CaPd4P2 (P42/mnm), (001) surface, 3.7 Å film by r²SCAN+D3(BJ) => surface energy 1.52 J/m2
Y$_{3}$PdAg$_{2}$(11$\bar{2}$0) surface (P$\bar{3}$m1), slab thickness = 5.0 Å by MACE-MPA-0 (machine-learned potential) => surface energy 0.83 J/m2
NiAu$_{4}$Zn$_{3}$(110) surface (P4/mmm), slab thickness = 6.6 Å by AM05 (remark: doubtful: it includes the strain energy of another functional's geometry) => surface energy 1.38 J/m2
BaPtPdAl2 (Cmme), (110) surface, 4.5 Å film by HISS (remark: doubtful: it includes the strain energy of another functional's geometry) => surface energy 0.75 J/m2
orthorhombic antiperovskite Ba$_{3}$GeO(100) surface, slab thickness = 15.1 Å by MACE-MPA-0 (machine-learned potential) => surface energy 0.30 J/m2
Ir$_{2}$Si(001) surface (Pnma), slab thickness = 11.5 Å by DFT-PBEsol => surface energy 2.36 J/m2
RhGa$_{4}$(001) surface (P$\bar{4}$2$_{1}$c), slab thickness = 13.0 Å by optB88-vdW (remark: doubtful: it includes the strain energy of another functional's geometry) => surface energy 0.95 J/m2
IrAsTe (P21/c), (010) surface, 12.3 Å film by hybrid DFT (HSE06) (remark: doubtful: it includes the strain energy of another functional's geometry) => surface energy 1.36 J/m2
RbAuC$_{2}$(110) surface (P4/mmm), slab thickness = 9.5 Å by hybrid DFT (HSE06) => surface energy 0.13 J/m2
CaMgSi$_{2}$P$_{4}$(100) surface (I$\bar{4}$), slab thickness = 12.6 Å by DFT-PBEsol => surface energy 0.81 J/m2
Zr$_{2}$ZnIn(110) surface (P4/mmm), slab thickness = 6.4 Å by hybrid DFT (HSE06) (remark: doubtful: it includes the strain energy of another functional's geometry) => surface energy 1.49 J/m2
HfPtPd$_{2}$(100) surface (I4/mmm), slab thickness = 5.9 Å by r²SCAN+D3(BJ) => surface energy 2.59 J/m2
TlGaSe$_{2}$(100) surface (I4/mcm), slab thickness = 15.9 Å by SevenNet-0 (machine-learned potential) => surface energy 0.09 J/m2
Ca$_{3}$ZnAl$_{3}$Sn$_{2}$(10$\bar{1}$0) surface (P$\bar{6}$2m), slab thickness = 6.3 Å by DFT (LDA) (remark: doubtful: it includes the strain energy of another functional's geometry) => surface energy 1.02 J/m2
Hf$_{2}$TiMoN$_{2}$(010) surface (Amm2), slab thickness = 7.5 Å by DFT-PBEsol => surface energy 2.73 J/m2
Mg$_{2}$Ir$_{3}$Sb(10$\bar{1}$0) surface (P$\bar{3}$m1), slab thickness = 3.8 Å by HISS (remark: doubtful: it includes the strain energy of another functional's geometry) => surface energy 1.99 J/m2
NiZnAs(001) surface (P4/nmm), slab thickness = 16.6 Å by hybrid DFT (HSE06) (remark: doubtful: it includes the strain energy of another functional's geometry) => surface energy 1.00 J/m2
Ag$_{4}$SbSe$_{4}$(110) surface (C2/m), slab thickness = 11.0 Å by DFT (r2SCAN) (remark: doubtful: it includes the strain energy of another functional's geometry) => surface energy 0.13 J/m2
In$_{2}$AlN$_{3}$(11$\bar{2}$0) surface (P$\bar{3}$m1), slab thickness = 6.3 Å by DFT (r2SCAN) => surface energy 1.70 J/m2
Nb3Au (P4/mmm), (110) surface, 11.9 Å film by r²SCAN+SOC (remark: doubtful: it includes the strain energy of another functional's geometry) => surface energy 2.02 J/m2
SnGeTe2 (Cm), (010) surface, 8.6 Å film by HISS (remark: doubtful: it includes the strain energy of another functional's geometry) => surface energy 0.16 J/m2
Ti$_{2}$RuB$_{2}$(100) surface (P4/mbm), slab thickness = 8.7 Å by r²SCAN+rVV10 => surface energy 4.04 J/m2
IrInO4 (P2/c), (001) surface, 5.3 Å film by LDA (VWN) (remark: doubtful: it includes the strain energy of another functional's geometry) => surface energy 1.50 J/m2
BaNi$_{3}$Ga$_{2}$(100) surface (P$\bar{1}$), slab thickness = 8.2 Å by DFT (r2SCAN) => surface energy 1.14 J/m2
VCo3 (Pm-3m), (111) surface, 10.0 Å film by PET-OMat-S (machine-learned potential) => surface energy 2.51 J/m2
Ta5Mo4Pt (P4/mmm), (110) surface, 4.6 Å film by DFT-PBEsol => surface energy 2.76 J/m2
V2Pt (Fmmm), (001) surface, 17.6 Å film by DFT (r2SCAN) => surface energy 3.47 J/m2
Fr$_{2}$NbSeBr$_{5}$(100) surface (I4mm), slab thickness = 7.6 Å by DFT (r2SCAN) => surface energy 0.10 J/m2
ZrTi2Nb6 (C2/m), (010) surface, 6.9 Å film by hybrid DFT (HSE06) (remark: doubtful: it includes the strain energy of another functional's geometry) => surface energy 2.03 J/m2
Mg2Si (Pnma), (010) surface, 10.4 Å film by DFT (r2SCAN) => surface energy 0.98 J/m2
CaHgBr$_{2}$(11$\bar{2}$0) surface (R$\bar{3}$m), slab thickness = 4.1 Å by PET-OMat-S (machine-learned potential) => surface energy 0.12 J/m2
Au(0001) surface (R$\bar{3}$m), slab thickness = 7.1 Å by DFT (r2SCAN) => surface energy 0.83 J/m2 [experiment: Au (Fm-3m): mean surface energy = 1.35 J/m²]